DFT results

The (101) facet of WCo$_{3}$Al$_{2}$ [P4/mmm] (10.5 Å film) was studied in DFT (PBEsol), where its electron work function equals 4.40 eV. The (001) facet of Sc$_{2}$As [P4/nmm] (14.8 Å film) was studied in hybrid DFT (HSE06), where its electron work function equals 2.44 eV. Cd substituting for Bi (site 2 of 4) in a sheet of Bi4Sb2S2Te7 (12.5% Cd) was studied in TM (remark: doubtful), where its electron work function equals 5.32 eV. The (100) facet of Ba$_{4}$LaO$_{5}$ [I4] (12.8 Å film) was studied in HSEsol, where its electron work function equals 2.39 eV. Within r²SCAN+SOC, the (100) surface of Pd8SbSe2 [C2/m] (13.9 Å film) is found to have an electron work function of 4.75 eV. The (010) facet of NbMoAl$_{6}$ [C2/m] (7.7 Å film) was studied in DFT (PBEsol), where its electron work function equals 4.50 eV. Within AM05, the (11-20) surface of In2GaP2As [P-3m1] (9.5 Å film) is found to have an electron work function of 4.73 eV. Within SCAN+rVV10, the (110) facet of Ag$_{2}$Cu$_{3}$Al [P2/m] (9.4 Å film) is found to have an electron work function of 4.63 eV.